First-principles data

With PBEsol ΔSCF on r2SCAN+rVV10 geometries, we obtain for a surface Ti atom (bonded to 5 N, and to O of the adsorbate; 0.1 Å below the adsorbate-free surface's top heavy atom; one of 2 alike) beside the adsorbed product of the step Ru(dmbd)(CO)3 → Ru(dmbd)(CO)2* + CO* (dmbd = 2,3-dimethylbutadiene) on clean TiN(100) (coverage 0.86 per nm²) (remark: its lab check passed, but had no case like this; the product may have lower forms) a ΔBE(Ti 2p3/2) vs. the substrate peak of 0.16 eV.
With PBEsol ΔSCF on r2SCAN+rVV10 geometries, we obtain for a surface Ti atom (bonded to 7 Si, and to N of the adsorbate; level with the adsorbate-free surface's top heavy atom) beside intact adsorbed NH2 on bare TiSi<sub>2</sub> (001) substrate (C54 phase) (coverage 0.64 per nm²) (remark: its lab check passed, but had no case like this; the thin slab distorts; the surface is metastable, as it has a lower form) a ΔBE(Ti 2p3/2) vs. the substrate peak of 0.55 eV.
With PBEsol ΔSCF on r2SCAN+rVV10 geometries, we obtain for a Ti atom (bonded to 4 N, and to O of the surface) of intact adsorbed Ti(NMe2)4 on (2×2) phase of fcc-site O on Ir(111) at 1/4 ML coverage (coverage 0.98 per nm²) (remark: not checked against measurements; partly dissociated, with a bond stretched by over 18%; less sure for a transition metal in a compound) a core-level Ti 2p3/2 binding-energy shift (relative to Ti bonded to 4 N in gaseous Ti(NMe2)4, after adding the adsorbate-free surface's work function) of 0.52 eV.
With RPBE ΔSCF on r2SCAN+rVV10 geometries, we obtain for a Ti atom (in Cl3Ti; bonded to 3 Cl, and to 3 Rh of the surface) of the adsorbed product of the step TiCl4 → TiCl3* + Cl* on bare Rh(111) (coverage 1.01 per nm²) (remark: not checked against measurements; the product may have lower forms; less sure for a transition metal in a compound) a shift in Ti 2p3/2 core ionisation energy (binding energy plus adsorbate-free surface work function) relative to titanium attached to 4 Cl in TiCl<sub>4</sub> gas of -4.64 eV.
With PBEsol ΔSCF on r2SCAN+rVV10 geometries, we obtain for a Ti atom (in C9H21O3Ti; bonded to 3 O, and to 2 O of the surface) of the adsorbed product of the step O-H* + Ti(OiPr)4 → O-Ti(OiPr)3* + iPrOH on hydroxylated monoclinic HfO<sub>2</sub> (-111) facet with 2.3 terminal OH and 2.3 μ-OH groups per nm² (coverage 0.76 per nm²) (remark: not checked against measurements; the product may have lower forms; less sure for a transition metal in a compound) a core-level Ti 2p3/2 binding-energy shift (relative to Ti bonded to 4 O in gaseous Ti(OiPr)4) of 0.11 eV.
Calculations on a Ti atom (bonded to 4 I, and to 2 O of the surface) of intact adsorbed TiI4 on amorphous SiO<sub>2</sub> surface at a coverage of 4.1 OH per nm² (coverage 0.69 per nm²) with PBEsol ΔSCF on r2SCAN+rVV10 geometries (remark: not checked against measurements; one small patch, and a learned potential made the glass; the surface is metastable, as it has a lower form; less sure for a transition metal in a compound) yield a core-level Ti 2p3/2 binding-energy shift (relative to Ti bonded to 4 I in gaseous titanium tetraiodide) of -0.76 eV.
With HSE06 ΔSCF on r2SCAN+rVV10 geometries, we obtain for a surface Ti atom (bonded to 5 O, and to O of the adsorbate; 0.6 Å below the adsorbate-free surface's top heavy atom) beside intact adsorbed MoO2Cl2 on bare anatase TiO2(101) (coverage 0.86 per nm²) (remark: its lab check passed, but had no case like this; partly dissociated, with a bond stretched by over 18%; less sure for a transition metal in a compound) a ΔBE(Ti 2p3/2) vs. the substrate peak of 0.03 eV.
With RPBE ΔSCF on r2SCAN+rVV10 geometries, we obtain for a Ti atom (bonded to 4 Cl, and to 2 Mo of the surface) of intact adsorbed TiCl4 on clean Mo(110) (coverage 0.89 per nm²) (remark: not checked against measurements; partly dissociated, with a bond stretched by over 18%; at best metastable, as a reacted form is lower; less sure for a transition metal in a compound) a shift in Ti 2p3/2 core ionisation energy (binding energy plus adsorbate-free surface work function) relative to titanium attached to 4 Cl in TiCl<sub>4</sub> gas of -5.99 eV.